DFT results

| Formula | Symmetry | System | Functional | Remark | Result |
|---|---|---|---|---|---|
| Cu2NiFe (110) | P4mm, No. 99 | slab thickness = 7.1 Å | LDA | doubtful: it includes the strain energy of another functional's geometry | surface energy 2.41 J/m² |
| Sn2Ca3O7 | Cmc21, No. 36 | - | PBEsol | - | formation energy -2.47 eV per atom |
| Sn2CaRb2Se4 (010) | C2/m, No. 12 | slab thickness = 4.2 Å | r2SCAN | - | mean distance to the nearest neighbour 2.773 Å; distance between the film's outermost nuclei 3.828 Å; shortest distance between two atoms 2.559 Å |
| W2SeTe3 | P-6m2, No. 187 | neutral point defect Se_W (site 3 of 3), 48-atom supercell, elemental reference states | PET-OMat-S (machine-learned potential) | doubtful: it includes the strain energy of another functional's geometry | formation energy 2.38 eV |
| CuAu8 | I4/mmm, No. 139 | - | EAM (force field) | - | bulk modulus 177 GPa |
| MoW2Ta3 | P3m1, No. 156 | - | r2SCAN | - | density of states within about 0.2 eV of the Fermi level 0.823 states/eV per atom |
| AlScGe (100) | C2/m, No. 12 | slab thickness = 16.4 Å | PBEsol | - | work function 3.52 eV |
| In2TeMoO8 (010) | Cmmm, No. 65 | slab thickness = 6.9 Å | PBEsol | - | ionization potential 5.71 eV |
| Co3Ga | I4/mmm | - | HSE06 | - | net magnetic moment 1.22 μB per atom |
| VAlO4 | F-43m, No. 216 | point defect Ge_Al, 1 out of 8 | r2SCAN | - | substitution energy 5.33 eV |
| AgPd2Ti2 (100) | P4/mbm, No. 127 | slab thickness = 14.8 Å | optB88-vdW | doubtful: it includes the strain energy of another functional's geometry | surface energy 1.97 J/m² |
| Al4Au3MgCa2 | C222, No. 21 | point defect Ga_Al (site 1 of 3), 1 out of 12 | OFR2 | doubtful: it includes the strain energy of another functional's geometry | substitution energy 0.23 eV |
| Zr6HfSc | P-6m2, No. 187 | - | r2SCAN | - | lattice constant a 6.497 Å; lattice constant c 5.115 Å |
| Al7Ag2La3 | R-3m, No. 166 | - | PBEsol | - | density of states within about 0.4 eV of the Fermi level 0.418 states/eV per atom |
| Nb3CrFe8 | Cm | Au substituting for Fe (site 1 of 4), 1 in 24 | HSE06 | doubtful: the cell isn't fully relaxed | substitution energy -0.95 eV |
| TiCuAl | P-6m2 | (11-20) surface, 4.2 Å film | r2SCAN | - | density of states within about 0.2 eV of the Fermi level 1.132 states/eV per atom |